DFT results

Crystal, Space group, Functional, Remark, Result
strontium magnesium germanide (SrMgGe), "P4/nmm, no. 129", r²SCAN, -, mean atomic volume 26.2 Å³/atom
I4mm Pb2ZrTiO6(100) [perovskite (110)] on Pnma LaScO3(100), -, r2SCAN+rVV10, -, ideal work of separation (W_sep) 2.85 J m⁻²; smallest cross-interface atomic separation 2.00 angstrom; dipole-induced potential shift at the interface 0.483 eV
Ca0.8Al0.2O1.1 on top of GaN, -, r2SCAN with hybrid band edges, a learned potential made the glass, VBO (GaN relative to Ca0.8Al0.2O1.1) 0.921 eV
SiO2(001) (P4_12_12)/Y2Ge2O7(001) interface, -, r2SCAN+rVV10, -, smallest cross-interface atomic separation 1.61 angstrom
cubic CdS(111)A/Bi2Se3(0001) interface, -, r2SCAN+rVV10, -, ideal work of separation (W_sep) 0.376 J m⁻²; smallest cross-interface atomic separation 2.98 angstrom; dipole-induced potential shift at the interface 0.397 eV
cubic CdSe(110)/BeO(11-20), -, r2SCAN+rVV10 with HSE06 band edges, -, VBO (CdSe relative to BeO) 2.43 eV; CBO (CdSe relative to BeO) -5.77 eV
FeAl6(100)/Ba2ZrO4(001) interface, -, r2SCAN+rVV10, this method failed a lab check: work of separation, ideal work of separation (W_sep) 1.21 J m⁻²
PdSi(011)/InN(10-10) interface, -, r2SCAN+rVV10, -, smallest cross-interface atomic separation 1.74 angstrom; dipole-induced potential shift at the interface 0.371 eV
Rh2P(110)/CaZrO3(100) interface, -, r2SCAN+rVV10, this method failed a lab check: work of separation, ideal work of separation (W_sep) 1.37 J m⁻²
zinc tin sulfide (Zn2SnS4), "I-4, no. 82", HSE, -, calculated band gap 2.58 eV
"NiB(111) on AlGaN2(010) [wurtzite (10-10)], lattice match 3", -, r2SCAN+rVV10 with HSE06 band edges, this method failed a lab check: a barrier's change between two metals on one substrate, electron Schottky barrier 2.02 eV; hole Schottky barrier 2.37 eV
RbHoO2(0001)/MoSe2(0001), -, r2SCAN+rVV10 with HSE06 band edges, 4f levels left out, VBO (RbHoO2 relative to MoSe2) 0.480 eV; CBO (RbHoO2 relative to MoSe2) 4.14 eV